First-principles data

With r2SCAN+rVV10 shifted to the HSE06 gap, we obtain for Mg1 Se2 Zn1 (I-42d) an absorption threshold for vertical transitions at α = 1 μm⁻¹ of 3.09 eV, a calculated absorption onset energy minus bandgap of 0.03 eV, an absorption threshold for vertical transitions at α = 10 μm⁻¹ of 4.18 eV, a direct absorption coefficient at 589 nm of 0.00 per μm and a maximum theoretical PV efficiency for a 0.5-micrometer-thick absorber (direct absorption only) of 3.5 %.
With r2SCAN+rVV10, we obtain for Ac1 Rb1 Te4 (P4/nbm) a principal EFG component Vzz at the Rb site of -1.13 ×10²¹ V/m², a ηQ(Rb) of 0.00, an absolute value of the nuclear quadrupole coupling constant of rubidium of 3.66 MHz, a frequency of the uppermost Rb NQR line of 1.83 MHz, a principal EFG component Vzz at the Ac site of 2.76 ×10²¹ V/m² and a ηQ(Ac) of 0.00.
Calculations on Pb2O3 (R-3c) with r2SCAN yield a calculated minimum direct band gap of 1.35 eV and a calculated energy gap including spin-orbit interaction of 0.83 eV.
With r2SCAN, we obtain for C1 F3 Y3 (R-3) an average Y Bader charge of 1.83 e, an average C Bader charge of -2.50 e and an average F Bader charge of -0.88 e.
With r2SCAN+rVV10, we obtain for Bi1 Ca2 Pt1 (P4/mmm) an average Ca Bader charge of 1.35 e, an average Pt Bader charge of -1.65 e and an average Bi Bader charge of -1.05 e.
Calculations on C1 V4 (I4_1/amd) with r2SCAN yield a V 3d electron count per atom (filled states) of 3.9, a V 3d-band center vs. EF (occupied states) of -1.85 eV, a C 2p electron count per atom (filled states) of 3.4 and a C 2p-band center vs. EF (occupied states) of -4.51 eV.
With GW (G₀W₀@r2SCAN), we obtain for Ba8ZrTi7O24 (I4mm) a calculated bandgap energy of 3.60 eV.
Calculations on Au6 Ga4 La1 (P-6m2) with r2SCAN yield an imaginary part of the dielectric constant due to interband transitions at 0.5 eV of 88, an imaginary part of the dielectric constant due to interband transitions at 0.75 eV of 66, an imaginary part of the dielectric constant due to interband transitions at 1 eV of 46, an imaginary part of the dielectric constant due to interband transitions at 1.25 eV of 38, an imaginary part of the dielectric constant due to interband transitions at 1.5 eV of 30 and an imaginary part of the dielectric constant due to interband transitions at 2 eV of 18.
With r2SCAN+rVV10, we obtain for C3H18N3Na3O9S3 (R-3) an average volume per atom of 10.6 Å3/atom.
Calculations on Be3 Fr4 O5 (C2/c) with r2SCAN yield an average volume of francium atoms by Bader partitioning of 35.0 Å³, an average volume of beryllium atoms by Bader partitioning of 1.6 Å³ and an average volume of oxygen atoms by Bader partitioning of 18.7 Å³.
With r2SCAN, we obtain for K4Ni(N3)6·2H2O (P-1) a K0 of 24 GPa.
Calculations on Ba2 Ca1 H6 (P-3m1) with r2SCAN yield a first-neighbor distance r(Ca–H) of 2.23 Å and a first-neighbor distance r(Ba–H) of 2.69 Å.
Calculations on La2 Ni3 P4 (P-4m2) with r2SCAN yield an enthalpy of formation of -1.10 eV atom⁻¹.
Calculations on Ba1 Cu2 Eu1 F2 S2 (P4mm) with r2SCAN yield a Ba 5p electron count per atom (filled states) of 5.9, a centroid of the occupied Ba 5p PDOS (E_VBM = 0) of -14.46 eV, a Eu 5d electron count per atom (filled states) of 0.9, a centroid of the occupied Eu 5d PDOS (E_VBM = 0) of -5.91 eV, a Eu 4f electron count per atom (filled states) of 7.0 and a centroid of the occupied Eu 4f PDOS (E_VBM = 0) of -0.13 eV.
Calculations on Na3 Rh3 S8 Ti1 (R-3m) with HSE06 yield a calculated bandgap energy of 1.78 eV.
Calculations on Cu1 Fe4 Zn4 (I4/mmm) with r2SCAN yield a magnetisation μ0M of 1.07 T and a degree of spin polarisation at the Fermi energy of -28 %.